compound & space group & system & theory & result \\
\hline
barium ruthenium oxide (Ba5Ru2O10) & No. 194 & (10-10) slab, terminated by half a layer of Ba4O2 over 2 O & r²SCAN & position of filled surface states above the valence band edge 0.25 eV; depth of empty surface states below the conduction band minimum 0.35 eV; isotropic surface stress f (tensile positive) 1.1 N/m \\
Ga3AlP4 & I-42m & Al migration by the interstitial mechanism, charge: 3, path: the easiest & r²SCAN on a learned potential's paths & E_mig 1.23 eV \\
disilicon dinitride oxide & No. 36 & Cu_Si center & r²SCAN with HSE06 band edges & triple acceptor level (−2/−3) above Ev 5.53 eV; triple acceptor level (−2/−3) below Ec 1.08 eV \\
Tb2S2IBr & No. 25 & - & r²SCAN+rVV10 & dNN(Tb–S) 2.72 angstrom; dNN(Tb–Br) 2.83 angstrom; dNN(Tb–I) 3.03 angstrom \\
CaPb3 intermetallic & No. 221 & (110) slab, terminated by CaPb over 2 Pb & r²SCAN & work function 3.07 eV \\
molybdenum nickel phosphide (MoNiP) & No. 189 & - & r²SCAN & dNN(Ni–P) 2.22 angstrom; dNN(Mo–P) 2.41 angstrom \\
Fe5Co intermetallic & No. 65 & (110) slab, terminated by half a layer of Fe over Fe, Fe and Co & r²SCAN & Δz of surface Fe (positive away from the slab center) -0.16 angstrom \\
Ca2CrN3 & P-1 & (110) surface, ending in Ca over N, from the bulk band edges & HSE & IP 2.48 eV \\